Calculated properties

We ran PET-OMat-S (machine-learned potential) on Bi2WO6 (space group Aea2) (-4.5% biaxial strain in the (001) plane, other dimensions held) and found that its energy difference ΔE with respect to the unstrained lattice is 41.86 meV per atom and its avg. in-plane stress (+ = tension) is -11.47 GPa.